Calculated properties

Compound & Symmetry & Case & Method & Binding energy for single-H insertion [eV] & Excess volume of the cell with one added H atom over the pristine cell [Å^3] & ΔM$_{tot}$ of the cell on adding one H atom [Bohr magnetons] \\
\hline
KBaAs & F-43m & interstitial H & r2SCAN+rVV10 & -0.71 & 2.1 & 0.61 \\